DFT results

rev-vdW-DF2 on r2SCAN+rVV10 geometries gives the reaction Si-H + H2O → Si-OH + H2 of one molecule with one Si-H bond in hydrogenated amorphous silicon (a-Si:H) containing 10% hydrogen (H12Si108 supercell) (mean value for 3 representative bonds) (remark: barely checked against measurements; a learned potential made the glass; probably about 0.2 eV too low, to judge by coupled cluster on molecules) an E_a (from the molecule's lowest state next to the bond) of 1.12 eV.

rev-vdW-DF2 predicts that the reaction Al(acac)(CH3)2* → Al(CH3)2* + acac* on Al-terminated θ-CuAl2(001) (acac: acetylacetonate) (remark: this method missed its lab check) has an energy barrier for the surface reaction from the adsorbed initial state of 0.89 eV and a transition-state energy relative to the gas-phase reactant of -1.06 eV.

r2SCAN meta-GGA gives an In atom (bonded to 5 O; to 6 O without the defect; 2.41 Å from the defect) at an O vacancy (charge +2; the missing O was bonded to 2 In and 1 Zn; nearest metals In at 2.2 Å, Zn at 2.4 Å, In at 2.4 Å, In at 3.1 Å and Zn at 3.2 Å) in amorphous InGaZnO_x (In/Ga/Zn molar ratio 2/1/1) (remark: such values missed their lab check, which had only other elements; a learned potential made the glass) a ¹¹⁵In C_Q of -159 MHz and an EFG asymmetry parameter η of 0.46.

ωB97X-D3(BJ) predicts that gaseous CH3N(CH3)SiH2SiCl3 has a dipole moment of 2.52 D.

r2SCAN on r2SCAN+rVV10 geometries gives a surface Ir atom (bonded to 9 Ir, and to C of the adsorbate; 0.2 Å above the adsorbate-free surface's top heavy atom; one of 2 alike) beside intact adsorbed benzotriazole on clean Ir(111) surface (at a coverage of 0.98/nm²) an Ir Bader charge (ground state) of 0.04 e, a final-state partial charge on Ir from Bader analysis, including the charge of the core hole of -0.12 e and a spread of the Ir 4f7/2 initial-state shifts across like atoms (highest minus lowest) of 0.06 eV.

r2SCAN meta-GGA gives Mo at an W site in a-W36Si14N50 (site average) (remark: not checked against measurements; a learned potential made the glass; some hops don't start from their lowest state; sites were chosen for an easy hop of the host's atom) an energy gained on bringing a W vacancy from far away to a neighbouring site of -0.14 eV, an energy barrier for hopping into an adjacent W vacancy of 1.21 eV and an activation energy offset from tungsten self-diffusion by vacancy hopping (migration energy difference minus vacancy binding energy) of -0.12 eV.

HSE06 on r2SCAN geometries gives an O atom (bonded to 3 Ga; 3.78 Å from the defect) at interstitial H (charge -1; as H on metal; nearest metals In at 2.1 Å, In at 2.1 Å, Zn at 2.7 Å, Ga at 2.7 Å and In at 2.7 Å) in InGaZnO4 with an amorphous structure (remark: such values missed their lab check; a learned potential made the glass; usually not the lowest form at this charge) a ¹⁷O quadrupolar coupling constant C_Q of 5.45 MHz.

HISS + transition-state theory with a kT/h prefactor predicts that a Ge dangling bond back-bonded to three Ge atoms near the nitrided GeO2/Ge(001) interface (0.9 Å into the Ge from interface 2, total charge 0, reaction: Ge• + H2 → Ge-H + H) (remark: one path at one site in one model; the released atom ends up bonded, not free; not checked against measurements) has a base-10 logarithm of the zero-point-corrected forward rate in s⁻¹ at 125 °C of -5.2, a base-10 logarithm of the zero-point-corrected forward rate in s⁻¹ at 400 °C of 2.5, a log10(k_rev/s⁻¹) with zero-point energy correction at 125 °C of 5.7 and a log10(k_rev/s⁻¹) with zero-point energy correction at 400 °C of 8.8.

r2SCAN meta-GGA gives Mg/Zr co-substituted wurtzite-type AlN with cation fractions x_Mg = 12.5% and x_Zr = 12.5% and the dopants successively filling adjacent cation planes normal to [0001] (Al36Mg6Zr6N48 periodic cell, no epitaxial constraint, relaxed lattice) an ε_⊥^S (static, E ⊥ c) of 9.20 and a static dielectric constant along c at fixed strain of 10.08.

ωB97M-V with measured sublimation enthalpies predicts that the reaction Mo(C6H6)2(g) + 6 H2(g) → Mo(s) + 6 C2H4(g) (remark: this method missed its lab check) has an enthalpy of reaction at 298 K of -0.71 eV.

ωB97M-V without VV10//ωB97X-D3(BJ) gives gaseous In(Me-amd) (name: (N,N'-dimethylacetamidinato)indium) a dipole moment of 2.01 D.

PBEsol on r2SCAN+rVV10 geometries gives a slab model of the tetragonal HfO2 (101) surface (P42/nmc, free-standing, 6 cation layers) (Miller indices based on a 3.6 × 3.6 × 5.2 Å unit cell, unpassivated, 1 Ba_Hf + 1 V_O per 45 Å² cell, Ba in the surface cation layer) (remark: not checked against measurements; the doped film is only metastable) a solution energy (taking up rock-salt BaO and giving off monoclinic HfO2) of -1.997 eV per Ba and a doping-induced change in the vacuum level difference (dopant-side surface minus opposite surface) of -1.25 eV.